Simulation summary

HSE06 run on monoclinic ZrO2 (space group P21/c), Nb on Zr's site next to interstitial F, charge -2, spin 1, about C1 symmetry, nucleus: O with 3 Zr at 2.15 to 2.26 Å and 1 Nb at 2.18 Å, 2.18 Å from the atom with the most spin finished: ¹⁷O A-tensor eigenvalue of smallest magnitude = 0.35 MHz, ¹⁷O A-tensor eigenvalue of intermediate magnitude = -2.66 MHz, ¹⁷O HFC principal value Aii (greatest in magnitude) = 5.11 MHz, A_iso^core(¹⁷O) = 1.26 MHz